Calculated properties

crystal & symmetry & case & theory & remark & result \\
\hline
kesterite Cu₂ZnSnSe₄ & No. 82 & +1.12% shear strain between [110] and [001] & PET-OMat-S (machine-learned potential) & - & strain energy 0.314 meV atom⁻¹; shear stress 0.372 GPa \\
rock-salt LiCl & Fm-3m & +3% biaxial strain in the (111) plane, other dimensions held & DFT (PBEsol) & - & strain energy 6.719 meV atom⁻¹; mean in-plane stress (negative in compression) 2.272 GPa \\
trigonal Bi₂Sb₄Te₉ & No. 164 & -4.5% biaxial strain in the (0001) plane & PBE+D3(BJ) & - & strain energy 28.68 meV atom⁻¹; mean in-plane stress (negative in compression) -3.328 GPa \\
cubic Cu₄NH & No. 215 & +2.4% biaxial strain in the (001) plane, other dimensions held & PET-OMat-S (machine-learned potential) & - & strain energy 8.773 meV atom⁻¹; mean in-plane stress (negative in compression) 5.066 GPa \\
orthorhombic TiVSi₄ & No. 38 & -2.4% biaxial strain in the (010) plane & PET-OMat-S (machine-learned potential) & - & strain energy 11.47 meV atom⁻¹; mean in-plane stress (negative in compression) -5.700 GPa \\
CuIn5Se8 & P-42m & +2% biaxial strain in the (001) plane, other dimensions held & PET-OMAD-S (machine-learned potential) & - & strain energy 4.427 meV atom⁻¹; mean in-plane stress (negative in compression) 1.245 GPa \\
Zr3Nb2O10 & C2/m & -2.4% uniaxial strain along [100], other dimensions held & DFT (PBEsol) & - & strain energy 6.936 meV atom⁻¹; uniaxial normal stress (compression negative) -8.983 GPa \\
Cs2Sn2Br3I3 & Pmmm & +1.5% biaxial strain in the (001) plane & DFT (PBE) & doubtful & strain energy 2.657 meV atom⁻¹ \\
SnO & Pmn21 & +2% uniaxial strain along [001] & PET-OMAD-S+D3(BJ) (machine-learned potential) & doubtful: it relaxed to a cell whose proportions differ from the given one's by over 8% & strain energy 0.658 meV atom⁻¹; uniaxial normal stress (compression negative) 0.588 GPa \\
monoclinic Ba₄Zn₂AsPBi₂ & No. 8 & +3% biaxial strain in the (001) plane & PET-OMat-S+D3(BJ) (machine-learned potential) & - & strain energy 11.02 meV atom⁻¹; mean in-plane stress (negative in compression) 1.726 GPa \\
orthorhombic Zr₂SiGeO₈ & No. 47 & -1% biaxial strain in the (010) plane & rigid-ion Morse (force field) & - & strain energy 4.740 meV atom⁻¹; mean in-plane stress (negative in compression) -7.076 GPa \\
orthorhombic ZrO₂ & No. 29 & +2.25% uniaxial strain along [001], other dimensions held & DFT (PBE) & - & strain energy 6.347 meV atom⁻¹; uniaxial normal stress (compression negative) 7.898 GPa \\
rhombohedral CdZnSn₂O₆ & No. 146 & -1.5% biaxial strain in the (10-10) plane & DFT (PBEsol) & - & strain energy 4.110 meV atom⁻¹; mean in-plane stress (negative in compression) -3.329 GPa \\
tetragonal Al₄P₃As & No. 115 & +0.75% biaxial strain in the (001) plane & GFN1-xTB (tight binding) & - & strain energy 0.722 meV atom⁻¹; mean in-plane stress (negative in compression) 0.715 GPa \\
4H-SiC & - & +2.25% biaxial strain in the (0001) plane & PET-OMat-S (machine-learned potential) & - & strain energy 18.13 meV atom⁻¹; mean in-plane stress (negative in compression) 11.70 GPa \\
tetragonal CuNi₃Zn₄ & No. 139 & +1.6% biaxial strain in the (001) plane & PET-OMat-S (machine-learned potential) & - & strain energy 1.843 meV atom⁻¹; mean in-plane stress (negative in compression) 1.361 GPa \\
TlLuS2 & R-3m & +1% uniaxial strain along [0001] & DFT (PBEsol) & - & strain energy 0.530 meV atom⁻¹; uniaxial normal stress (compression negative) 0.807 GPa \\
In2GaPAs2 & Cm & +1% uniaxial strain along [001] & MACE-MPA-0 (machine-learned potential) & - & strain energy 0.597 meV atom⁻¹; uniaxial normal stress (compression negative) 0.713 GPa \\
wurtzite ZnS & P63mc & -1.5% uniaxial strain along [1-100] & PET-OMAD-S (machine-learned potential) & - & strain energy 1.303 meV atom⁻¹; uniaxial normal stress (compression negative) -1.433 GPa \\
trigonal Sn₄Ge₇Si & No. 156 & -0.8% biaxial strain in the (0001) plane & PET-OMAD-S (machine-learned potential) & - & strain energy 1.089 meV atom⁻¹; mean in-plane stress (negative in compression) -0.825 GPa \\
orthorhombic In₂Ga₂SbP₃ & No. 35 & +3.6% shear strain between [100] and [010] & PBE+D3 & - & strain energy 2.336 meV atom⁻¹; shear stress 0.808 GPa \\
CaMgCuS3 & P-6 & +3% uniaxial strain along [0001] & MACE-MPA-0 (machine-learned potential) & - & strain energy 4.713 meV atom⁻¹; uniaxial normal stress (compression negative) 2.373 GPa \\
monoclinic Al₆Ga₂P₇N & No. 8 & +3% shear strain between [001] and [010] & DFT (PBE) & - & strain energy 2.252 meV atom⁻¹; shear stress 1.245 GPa \\
monoclinic HfNbN₂ & No. 8 & +2% biaxial strain in the (001) plane & PET-MAD-S 1.6 (machine-learned potential) & - & strain energy 13.46 meV atom⁻¹; mean in-plane stress (negative in compression) 9.108 GPa \\